Crystal  Space group  Case  Method  Remark  Result
Si<sub>2</sub>N<sub>2</sub>O  -  O primary knock-on atom (PKA), sinoite structure, axes c < b < a, bonded to 2 Si, 200-atom cell at 0 K, kicked about 3° off the line of one of its bonds, towards that neighbour, 3° from pointing at a bonded neighbour, 84° from the c axis, on a line that passes 0.1 Å from the Si atom 1.6 Å ahead, one trajectory after a recoil of 51.4 eV  r2SCAN molecular dynamics  the pseudopotentials are a few % off in the closest collision  recoil atom kinetic energy after 27.65 fs 4.48 eV; recoil atom kinetic energy after 42.01 fs 2.14 eV; recoil atom kinetic energy after 63.47 fs 1.40 eV; recoil atom kinetic energy after 92.6 fs 0.30 eV; recoil atom kinetic energy after 140.19 fs 0.08 eV; recoil atom kinetic energy after 210.32 fs 0.06 eV
In substituted at the Mo position in non-crystalline MoN  -  mean over sites  r²SCAN  a learned potential made the glass  q<sub>Bader</sub>(In) 1.03 e; V<sub>Bader</sub>(In) 14.2 Å3; μ(In) 0 Bohr magnetons; d<sub>NN</sub> of In 2.17 Å
wurtzite-type Zn<sub>0.67</sub>Mg<sub>0.33</sub>O(0001) capacitor with Al-terminated IrAl(001) electrodes at zero bias  -  8 cation planes thick, ordered alloy with zigzag chains of the rarer cation, CsCl-type IrAl strained to fit the film, single domain  RPBE on r2SCAN+rVV10 geometries  the same calculation in HSE06 missed its lab check; the electrode is strained by up to 6.2%; an interface reacted; a band edge is near the Fermi level in r2SCAN+rVV10, so carriers may spill into the film  electron Schottky barrier height with polarization pointing away from the interface -0.85 eV; E<sub>C</sub> − E<sub>F</sub> at the interface that the polarisation points towards -0.27 eV; p-type SBH (polarization away from the interface) 2.67 eV; E<sub>F</sub> − E<sub>V</sub> at the interface that the polarisation points towards 2.08 eV
Cu(100) with no preadsorbed species  -  band of the Cu-O stretch of O bonded to Cu and Mo (one mode per cell) at the reacting site after the step MoO2Cl2 → MoO2Cl* + Cl*, 1.0 nm² cell  rev-vdW-DF2  such values missed their lab check in r2SCAN+rVV10; the product may have lower forms  harmonic frequency 288 cm-1
a Ge dangling bond (backed by two Si and one Ge) near the interface of SiO2 on relaxed Si0.5Ge0.5(001)  -  0.5 Å into the Si0.5Ge0.5 from interface 2, total charge 0, reaction: Ge• + H2O → Ge-OH + H  RPBE + transition-state theory with a kT/h prefactor  one path at one site in one model; the released atom ends up bonded, not free; not checked against measurements  log10(k<sub>forward</sub> [s⁻¹]), ZPE included, at 125 °C 1.6; log10(k<sub>forward</sub> [s⁻¹]), ZPE included, at 400 °C 6.4; log10 of the reverse-reaction rate per second with zero-point vibrational energy correction, 125 °C 5.0; log10 of the reverse-reaction rate per second with zero-point vibrational energy correction, 400 °C 8.5
NbSi<sub>2</sub> (niobium silicide)  P6<sub>2</sub>22  point defect Rh<sub>Nb</sub>  PBEsol on r2SCAN geometries  not checked against measurements  solution energy of Rh relative to bulk Rh and bulk Nb 0.93 eV
amorphous oxide of In and Zn in the atomic ratio 1:5  -  60 Zn atoms, defect-free, quenched sample 5  r2SCAN with semicore states  such values missed their lab check; a learned potential made the glass  mean absolute ⁶⁷Zn NQCC (C_Q) over all Zn nuclei 19.6 MHz; magnitude of the ⁶⁷Zn quadrupole coupling constant C_Q averaged over the 52 atoms with 4 O nearest neighbors 20.5 MHz; magnitude of the ⁶⁷Zn quadrupole coupling constant C_Q averaged over the 8 atoms with 5 O nearest neighbors 14.0 MHz
monoclinic ZrO<sub>2</sub>  P2<sub>1</sub>/c  Si<sub>Zr</sub>–Ga<sub>Zr</sub> complex, charge 0, spin 1/2, about C1 symmetry  PBEsol on HSE06 geometries  a lower, rearranged state exists  integrated spin density summed over all Ga sites 0.00 electrons; integrated spin density summed over all O sites 1.01 electrons; integrated spin density summed over all Si sites 0.00 electrons; integrated spin density summed over all Zr sites -0.01 electrons
siloxane-terminated α-quartz SiO<sub>2</sub>(0001)  -  band of the rock of CH3 bonded to Si (the highest in wavenumber of 3 such; 3 modes per cell) at the reacting site after the step SiMe3(NMe2) → SiMe3* + NMe2*, 1.4 nm² cell  GGA-PBEsol  not checked against measurements; the product may have lower forms  integrated IR absorption intensity per cell, polarised along the surface normal 73 km/mol
TaSi<sub>2</sub> (tantalum silicide)  P6<sub>2</sub>22  oxygen trapped by the tantalum vacancy  r2SCAN+rVV10 on rescaled r2SCAN geometries  not checked against measurements  log10 of the vacancy concentration per host atom required to trap 50% of the O at 100 °C -25.1; log10 of the vacancy concentration per host atom required to trap 50% of the O at 400 °C -14.2; log10 of the vacancy concentration per host atom required to trap 50% of the O at 800 °C -9.1
4H-SiC  -  vanadium substituting for Si paired with Be substituting for Si, in its lowest form at each charge  DD-r2SCAN  not checked against measurements  transition level ε(0/−1) measured from the VBM 0.81 eV; pressure dependence of the (0/-1) level above E<sub>V</sub>, d(E<sub>T</sub> − E<sub>V</sub>)/dP -4 meV/GPa; pressure coefficient of the energy separation from the (0/-1) level up to the CBM 7 meV/GPa
substitutional F on the O site in amorphous Ga-Zn-O (Ga:Zn = 1:5)  -  at an O site originally bonded to Ga at 1.87 Å, Zn at 2.02 Å, Zn at 2.03 Å, Zn at 2.12 Å  HISS  a learned potential made the glass; not checked against measurements; one site in one model; includes a lasting rearrangement of the glass  Fermi level, counted upwards from the conduction band minimum, at which the ion takes two electrons and parts into a neutral O vacancy and a distant ion (charge +1) 0.38 eV